At the r2SCAN level, CuIr2Sc3(110) (No. 123) (4.4 Å film) shows a work function of 3.58 eV.
At the PET-MAD-S 1.6+D3(BJ) (machine-learned potential) level, Ge3SSe5 (No. 157) shows a formation energy of -0.20 eV per atom.
According to HSE06+D3(BJ), zinc at the gallium position (Zn_Ga) in ordered Ga0.5Al0.5Te (No. 187) (1 in 8) (remark: doubtful) has a calculated widest gap near the Fermi level of 0.743 eV, a net spin moment of the cell of 0.500 μB and a largest spin moment on one atom of 0.061 μB.
At the HSE06 level, scandium at the yttrium position (Sc_Y) in ZrY2N3 (No. 139) (1 in 10) shows a density of states within about 0.4 eV of the Fermi level of 0.156 states/eV per atom.
According to r2SCAN+D3(BJ), B substituting for O in O1-NiO2 (P-3m1) (1 in 18) has a lattice constant a of 2.805 Å, a lattice constant c of 4.409 Å, a mean distance from the doped site to its 3 nearest neighbours of 1.388 Å and a change in volume per atom of 3.062 %.
At the PET-MAD-S 1.6 (machine-learned potential) level, CsRb3Te2Cl8Br4 (P-4m2) shows a highest zone-centre vibration of the computed cell of 278.4 cm⁻¹ and an energy of mixing from Cs2TeCl4Br2 and Rb2TeCl4Br2 in the I4/mmm structure of 0.729 meV/atom.
At the PBEsol level, the neutral titanium vacancy (V_Ti) (site 3 of 7) in Ti7WSi5Ge3 (No. 6) (32-atom cell) shows a mean outward shift of the defect site's first shell of neighbours of -0.075 Å and a largest shift of a host atom of 0.202 Å.
At the HSE06 level, the (100) surface of La2Pd2Sn (P4/mbm) (15.6 Å film) shows a work function of 2.59 eV.